DFT results

Pb2SnSe3 (space group P-3m1) (on the lattice of Pb2SnS3) was studied in SevenNet-0 (machine-learned potential), where its arithmetic mean of the Voigt and Reuss shear moduli equals 21.20 GPa, its VRH-averaged elastic modulus E equals 57.85 GPa, its elastic stiffness coefficient c11 equals 100.2 GPa, its elastic stiffness coefficient c12 equals 46.17 GPa, its elastic stiffness coefficient c13 equals 66.18 GPa and its elastic stiffness coefficient c33 equals 82.13 GPa.
MgZnSe₂ (space group R3m, no. 160) was studied in MACE-MPA-0 (machine-learned potential), where its arithmetic mean of the Voigt and Reuss shear moduli equals 20.79 GPa, its VRH-averaged elastic modulus E equals 54.88 GPa, its elastic stiffness coefficient c11 equals 84.88 GPa, its elastic stiffness coefficient c12 equals 37.37 GPa, its elastic stiffness coefficient c13 equals 30.26 GPa and its elastic stiffness coefficient c33 equals 92.22 GPa.
Within MACE-MPA-0 (machine-learned potential), Hf₅WN₆ (space group P4/mmm, no. 123) is found to have an arithmetic mean of the Voigt and Reuss shear moduli of 114.6 GPa, a VRH-averaged elastic modulus E of 305.2 GPa, an elastic stiffness coefficient c11 of 480.5 GPa, an elastic stiffness coefficient c12 of 251.4 GPa, an elastic stiffness coefficient c13 of 182.9 GPa and an elastic stiffness coefficient c33 of 519.2 GPa.
Within PET-OMAD-S (machine-learned potential), Mg₃PSb (space group Pmm2, no. 25) is found to have an arithmetic mean of the Voigt and Reuss shear moduli of 21.93 GPa and a VRH-averaged elastic modulus E of 56.32 GPa.
LiBiF₄ (space group R-3m, no. 166) was studied in LDA, where its arithmetic mean of the Voigt and Reuss shear moduli equals 20.98 GPa, its VRH-averaged elastic modulus E equals 56.19 GPa, its elastic stiffness coefficient c11 equals 123.6 GPa, its elastic stiffness coefficient c12 equals 78.90 GPa and its elastic stiffness coefficient c13 equals 42.93 GPa.
Within revPBE, CsNaF₂ (space group R-3m, no. 166) is found to have an arithmetic mean of the Voigt and Reuss shear moduli of 12.70 GPa, a VRH-averaged elastic modulus E of 33.02 GPa, an elastic stiffness coefficient c11 of 42.67 GPa, an elastic stiffness coefficient c12 of 23.16 GPa and an elastic stiffness coefficient c13 of 16.69 GPa.
Within PBE+D3(BJ), ZnAl2SnO6 (space group P-3m1) (remark: doubtful) is found to have an arithmetic mean of the Voigt and Reuss shear moduli of 53.94 GPa, a VRH-averaged elastic modulus E of 135.0 GPa, an elastic stiffness coefficient c11 of 281.7 GPa, an elastic stiffness coefficient c12 of 111.2 GPa, an elastic stiffness coefficient c13 of 52.73 GPa and an elastic stiffness coefficient c33 of 63.55 GPa.
Pt₃NiSi₄ (space group Pm, no. 6) was studied in MACE-MPA-0 (machine-learned potential), where its arithmetic mean of the Voigt and Reuss shear moduli equals 71.05 GPa and its VRH-averaged elastic modulus E equals 188.2 GPa.
Within PET-OMat-S (machine-learned potential), Sc6Y2CN (space group Fm-3m) is found to have an arithmetic mean of the Voigt and Reuss shear moduli of 24.66 GPa, a VRH-averaged elastic modulus E of 66.32 GPa, an elastic stiffness coefficient c11 of 97.00 GPa, an elastic stiffness coefficient c12 of 58.29 GPa and an elastic stiffness coefficient c44 of 29.00 GPa.
Within EAM (force field), Fe₂PdNi₉ (space group Cmmm, no. 65) is found to have an arithmetic mean of the Voigt and Reuss shear moduli of 68.32 GPa, a VRH-averaged elastic modulus E of 179.5 GPa, a νH of 0.314, a polycrystalline longitudinal sound velocity of 5.266 km/s, a polycrystalline shear wave velocity of 2.744 km/s and a Debye characteristic temperature from elastic data of 406.4 K.
TiO2 (space group P42/mnm) (on the lattice of SnO2) was studied in MACE-MPA-0 (machine-learned potential), where its arithmetic mean of the Voigt and Reuss shear moduli equals 63.97 GPa, its VRH-averaged elastic modulus E equals 153.5 GPa, its elastic stiffness coefficient c11 equals 123.9 GPa, its elastic stiffness coefficient c12 equals 25.19 GPa, its elastic stiffness coefficient c13 equals 82.00 GPa and its elastic stiffness coefficient c33 equals 240.9 GPa. Experiment gives unstrained TiO2 (rutile, P42/mnm) a shear modulus of 108.1 GPa, a Young's modulus of 283 GPa (ceramic), a C11 of 269 GPa (298 K), a C12 of 176.6 GPa, a C13 of 146.6 GPa (single crystal) and a C33 of 484 GPa (single crystal, 298 K, adiabatic).
BaAl₂HfO₆ (space group P4/mmm, no. 123) was studied in MACE-MPA-0 (machine-learned potential), where its arithmetic mean of the Voigt and Reuss shear moduli equals 89.82 GPa, its VRH-averaged elastic modulus E equals 231.0 GPa, its elastic stiffness coefficient c11 equals 274.2 GPa, its elastic stiffness coefficient c12 equals 174.1 GPa, its elastic stiffness coefficient c13 equals 106.6 GPa and its elastic stiffness coefficient c33 equals 298.3 GPa.
Within PET-OMAD-S (machine-learned potential), pyrite-type SiAs2 (space group Pa-3) is found to have an arithmetic mean of the Voigt and Reuss shear moduli of 52.90 GPa, a VRH-averaged elastic modulus E of 131.6 GPa, an elastic stiffness coefficient c11 of 146.7 GPa, an elastic stiffness coefficient c12 of 55.28 GPa, an elastic stiffness coefficient c44 of 58.30 GPa and a νH of 0.244.
Mg₂PI (space group R3m, no. 160) was studied in PBE+D3, where its arithmetic mean of the Voigt and Reuss shear moduli equals 9.87 GPa, its VRH-averaged elastic modulus E equals 26.42 GPa, its elastic stiffness coefficient c11 equals 64.42 GPa, its elastic stiffness coefficient c12 equals 33.45 GPa and its elastic stiffness coefficient c13 equals 9.67 GPa.
Within PBE, CdO (space group Fm-3m) is found to have an arithmetic mean of the Voigt and Reuss shear moduli of 45.02 GPa, a VRH-averaged elastic modulus E of 120.8 GPa, an elastic stiffness coefficient c11 of 183.9 GPa, an elastic stiffness coefficient c12 of 98.18 GPa, an elastic stiffness coefficient c44 of 46.53 GPa and a νH of 0.341.
Within PBE, Ge2N2O (space group Imm2) is found to have an arithmetic mean of the Voigt and Reuss shear moduli of 54.01 GPa, a VRH-averaged elastic modulus E of 132.1 GPa and a ΔE (vs. Cmc21 phase) of 24.68 meV per atom.
Rh₂Pt (space group R32, no. 155) was studied in MACE-MPA-0 (machine-learned potential), where its arithmetic mean of the Voigt and Reuss shear moduli equals 83.64 GPa, its VRH-averaged elastic modulus E equals 224.0 GPa, its elastic stiffness coefficient c11 equals 408.7 GPa, its elastic stiffness coefficient c12 equals 194.0 GPa, its elastic stiffness coefficient c13 equals 144.8 GPa and its elastic stiffness coefficient c33 equals 328.6 GPa.
Within MACE-MPA-0 (machine-learned potential), NbMoN2 (space group Pmm2) is found to have an arithmetic mean of the Voigt and Reuss shear moduli of 154.4 GPa and a VRH-averaged elastic modulus E of 409.7 GPa.
Within MACE-MPA-0 (machine-learned potential), La₂MnAl₈ (space group P4/mmm, no. 123) is found to have an arithmetic mean of the Voigt and Reuss shear moduli of 55.85 GPa, a VRH-averaged elastic modulus E of 133.3 GPa, an elastic stiffness coefficient c11 of 144.3 GPa, an elastic stiffness coefficient c12 of 30.03 GPa, an elastic stiffness coefficient c13 of 40.33 GPa and an elastic stiffness coefficient c33 of 142.4 GPa.
Within PET-OMAD-S (machine-learned potential), K₃BrI₂ (space group P4/mmm, no. 123) is found to have an arithmetic mean of the Voigt and Reuss shear moduli of 6.44 GPa, a VRH-averaged elastic modulus E of 16.92 GPa, an elastic stiffness coefficient c11 of 36.13 GPa, an elastic stiffness coefficient c12 of 4.40 GPa, an elastic stiffness coefficient c13 of 4.56 GPa and an elastic stiffness coefficient c33 of 36.30 GPa.
CdZn₂S₃ (space group P3m1, no. 156) (cell parameters taken from CdZn₂Se₃) was studied in LDA, where its arithmetic mean of the Voigt and Reuss shear moduli equals 27.32 GPa, its VRH-averaged elastic modulus E equals 66.23 GPa, its elastic stiffness coefficient c11 equals 76.54 GPa, its elastic stiffness coefficient c12 equals 20.00 GPa and its elastic stiffness coefficient c13 equals 15.04 GPa.
Within SevenNet-0 (machine-learned potential), Ba₄ZnCdSn₂ (space group R-3m, no. 166) is found to have an arithmetic mean of the Voigt and Reuss shear moduli of 6.47 GPa, a VRH-averaged elastic modulus E of 17.53 GPa, an elastic stiffness coefficient c11 of 32.13 GPa, an elastic stiffness coefficient c12 of 15.55 GPa, an elastic stiffness coefficient c13 of 12.55 GPa and an elastic stiffness coefficient c33 of 35.40 GPa.
Within PET-OMAD-S (machine-learned potential), Zr₂CuZnSi₄ (space group P-4m2, no. 115) is found to have an arithmetic mean of the Voigt and Reuss shear moduli of 87.09 GPa, a VRH-averaged elastic modulus E of 211.6 GPa, an elastic stiffness coefficient c11 of 229.5 GPa, an elastic stiffness coefficient c12 of 87.10 GPa, an elastic stiffness coefficient c13 of 78.48 GPa and an elastic stiffness coefficient c33 of 177.3 GPa.
InBNAs (space group P3m1, no. 156) was studied in r2SCAN, where its arithmetic mean of the Voigt and Reuss shear moduli equals 69.67 GPa, its VRH-averaged elastic modulus E equals 175.9 GPa, its elastic stiffness coefficient c11 equals 232.8 GPa, its elastic stiffness coefficient c12 equals 66.39 GPa, its elastic stiffness coefficient c13 equals 47.45 GPa and its elastic stiffness coefficient c33 equals 329.1 GPa.